Simulation summary

Formula & Space group & Functional & Remark & Energy of mixing from Cs2Bi2O5 and K2Bi2O5 in the P1 structure [meV/atom] \\
\hline
triclinic CsKBi$_2$O$_5$ & P1 & WC & doubtful: the cell and its end members may not have kept one structure & 10.83 \\